Calculated properties

According to r²SCAN, Sn2Si2CGe3 (Amm2) has an average Sn nearest-neighbor distance of 2.246 angstrom.
At the MS0 level, hexagonal ZrCu2Al intermetallic (P63/mmc) (remark: doubtful: it includes the strain energy of another functional's geometry) shows a formation energy of -0.4 eV/atom.